First-principles data

[PBE+D3(BJ)] rhombohedral ordered AlTe0.5Se0.5 (space group R3m, rhombohedral): calculated smallest direct gap = 1.258 eV
[PBE+D3(BJ)] monoclinic ordered Hf0.5Ti0.5Cl4 (space group P2, monoclinic): calculated smallest direct gap = 2.419 eV
[GW (G0W0@PBE)] Ga5AlP6 (space group Cm): calculated smallest direct gap = 2.228 eV
[HSE06@PBE] hexagonal GaB5N6 (space group P-62m, hexagonal): calculated smallest direct gap = 5.260 eV
[B3PW91] cubic BaCl2 (space group Fm-3m): calculated smallest direct gap = 7.478 eV
[PW91] orthorhombic ordered Ge0.5Si0.5O2 (space group Cmmm, orthorhombic): calculated smallest direct gap = 3.094 eV
[HSE06@PBE] monoclinic BaPTe3 (space group P2_1/c, monoclinic): calculated smallest direct gap = 1.675 eV
[HSE06 hybrid DFT] Pb3ZrTi2O9 (space group Pmm2): calculated smallest direct gap = 3.600 eV